First-principles data

| Crystal | Symmetry | Functional | Density of states within about 0.4 eV of the Fermi level [states/eV per atom] |
|---|---|---|---|
| orthorhombic MoRu3NiSi7 | Pmm2 | vdW-DF2 | 0.460 |